DFT results

Q: What does PBE+D3(BJ) give for HgBiO2 in No. 12?
A: The minimum nearest-neighbour distance for Bi is 2.212 Å.

Q: What does r2SCAN meta-GGA give for NaBiTi2O6 in No. 12?
A: The minimum nearest-neighbour distance for Bi is 2.307 Å.